When an O atom (bonded to 2 In and 2 Zn; 3.26 Å from the defect) at an O vacancy holding two H (charge +2; as one H on metal and a hydroxyl; the missing O was bonded to 2 In, 1 Ga and 1 Zn; nearest metals Ga at 2.0 Å, In at 2.2 Å, Zn at 2.5 Å, In at 2.5 Å and Zn at 3.2 Å) in InGaZnO4 in the amorphous phase is calculated with r²SCAN (remark: such values missed their lab check; a learned potential made the glass), the quadrupole coupling C_Q of ¹⁷O is 2.37 MHz and the field-gradient asymmetry η is 0.21.